Computed values

crystal, case, theory, remark, result
one S atom on suspended monolayer hexagonal BN with a 21.8° tilt boundary composed of pentagon and heptagon rings that has B–B bonds, "upper-side approach, landing configuration, relaxed defect asymmetric between its two faces", r2SCAN+rVV10, -, maximum guest harmonic frequency in the rigid-sheet approximation 453 cm^-1; frozen-sheet ν̃_harm of the 2nd highest guest mode 344 cm^-1; 3rd highest harmonic wavenumber of the guest with the sheet frozen 217 cm^-1
one HF molecule on free-standing monolayer h-BN with a 13-atom hole (the three rings about one B) whose 9 rim atoms each carry one H, at the transition state for passing through, r2SCAN+rVV10, -, maximum guest harmonic frequency in the rigid-sheet approximation 3742 cm^-1; frozen-sheet ν̃_harm of the 2nd highest guest mode 618 cm^-1; 3rd highest harmonic wavenumber of the guest with the sheet frozen 277 cm^-1; 4th highest harmonic frequency from the guest-only partial Hessian 103 cm^-1
lone Br atom on free-standing graphene missing two adjacent carbon atoms, at the top of the permeation barrier, r2SCAN+rVV10, bonds of the sheet break open, "maximum guest harmonic frequency in the rigid-sheet approximation 269 cm^-1; frozen-sheet ν̃_harm of the 2nd highest guest mode 231 cm^-1; 3rd highest harmonic frequency of the guest with the sheet frozen, imaginary given as negative -116 cm^-1"